Simulation summary

TiCoSn (P6₃/mmc, #194), (112̄0) face, thickness t = 8.8 Å
functional: DFT-r2SCAN
density of states within about 0.2 eV of the Fermi level: 0.981 states/eV per atom

Ca₄Pt₂Pd, (0001) slab, slab thickness of about 8 Å, surface indexed in the ordered cell
functional: DFT-PBEsol
density of states within about 0.2 eV of the Fermi level: 0.348 states/eV per atom

CaMg₄Ag₂ (P4₂/mnm, #136), (001) face, thickness t = 6.8 Å
functional: DFT-HSE06
remark: doubtful
density of states within about 0.2 eV of the Fermi level: 0.376 states/eV per atom

Ir₇Rh₃ (C2/m, #12), (010) face, thickness t = 7.6 Å
functional: DFT (LDA)
density of states within about 0.2 eV of the Fermi level: 1.587 states/eV per atom

CaAg₂In (Fm3̄m, #225), (110) face, thickness t = 7.3 Å
functional: DFT-r2SCAN
remark: doubtful
density of states within about 0.2 eV of the Fermi level: 0.409 states/eV per atom

FeCoNi₃ (I4mm, #107), (110) face, thickness t = 3.5 Å
functional: DFT-HSE06
remark: doubtful: the cells may be in different spin or electronic states, so their differences needn't come from the stated change
density of states within about 0.2 eV of the Fermi level: 0.132 states/eV per atom
spin polarisation near the Fermi level: 65.67 %
largest spin moment on one atom: 3.391 μB

La₃FeC₃ (Cmcm, #63), (001) face, thickness t = 5.4 Å
functional: DFT-HSE06
density of states within about 0.2 eV of the Fermi level: 0.224 states/eV per atom
spin polarisation near the Fermi level: 39.98 %
largest spin moment on one atom: 1.836 μB

Sr₂Ru₃O₈ (C2/m, #12), (110) face, thickness t = 10.8 Å
functional: DFT-PBEsol
density of states within about 0.2 eV of the Fermi level: 0.494 states/eV per atom
largest spin moment on one atom: 0.000 μB